Computed values

Q: What does SevenNet-0 (machine-learned potential) give for Pb2Si4C3Ge3 (space group P3m1) (remark: doubtful: it includes the strain energy of another functional's geometry)?
A: The enthalpy of formation is 0.51 eV per atom.

Q: What does PBEsol give for HfSiN2O (space group Cm)?
A: The enthalpy of formation is -1.79 eV per atom.